Simulation summary

Task: estimate the r2SCAN result for SrYO(BO$_3$) [Pnma].
Answer: C$_{11}$ 192 GPa, C$_{12}$ 77.3 GPa, C$_{13}$ 74.7 GPa, C$_{22}$ 153 GPa, C$_{23}$ 56.4 GPa and C$_{33}$ 169 GPa

Q: What does r2SCAN give for nickel arsenide sulfide [Pmn2$_1$]?
A: The C$_{11}$ is 175 GPa, the C$_{12}$ is 73.7 GPa, the C$_{13}$ is 60.6 GPa, the C$_{22}$ is 180 GPa, the C$_{23}$ is 58.6 GPa and the C$_{33}$ is 199 GPa.

Task: estimate the r2SCAN result for strontium thioaluminate [Cccm].
Answer: C$_{44}$ 18.3 GPa, C$_{55}$ 23.3 GPa and C$_{66}$ 27.4 GPa

Task: estimate the r2SCAN result for La2MgNi2 [P4/mbm].
Answer: C$_{11}$ 71.9 GPa, C$_{12}$ 49.0 GPa, C$_{13}$ 46.3 GPa, C$_{33}$ 85.3 GPa, C$_{44}$ 27.5 GPa and C$_{66}$ 28.0 GPa

Q: What does r2SCAN+rVV10 give for Ag2SnAsTe4 [P2/m]?
A: The C$_{44}$ is 33.4 GPa, the C$_{55}$ is 33.0 GPa, the C$_{66}$ is 29.7 GPa, the C$_{15}$ is -12.7 GPa, the C$_{25}$ is 12.1 GPa and the C$_{35}$ is 0.2 GPa.

Q: What does r2SCAN give for Y$_4$MgIr [F$\bar{4}$3m]?
A: The C$_{11}$ is 93.5 GPa, the C$_{12}$ is 40.1 GPa and the C$_{44}$ is 20.8 GPa.

Task: estimate the r2SCAN result for Sr$_2$Ag$_2$Al$_3$ [C2/m].
Answer: C$_{11}$ 84.5 GPa, C$_{12}$ 30.2 GPa, C$_{13}$ 23.6 GPa, C$_{22}$ 113 GPa, C$_{23}$ 42.1 GPa and C$_{33}$ 99.3 GPa

Task: estimate the r2SCAN result for Ti$_5$Ge$_4$ [Pnma].
Answer: C$_{11}$ 255 GPa, C$_{12}$ 76.4 GPa, C$_{13}$ 77.0 GPa, C$_{22}$ 268 GPa, C$_{23}$ 80.2 GPa and C$_{33}$ 257 GPa